When Hf1 O6 Sn2 (P-31m) is calculated with LDA+U, the lowest optical phonon at the zone centre (negative if imaginary) is 83.44 cm⁻¹. When Rh10SnPb (C2/m) is calculated with WC (remark: doubtful: it includes the strain energy of another functional's geometry), the energy of mixing from Rh5Sn and Rh5Pb in the Cmmm structure is 2.138 meV/atom.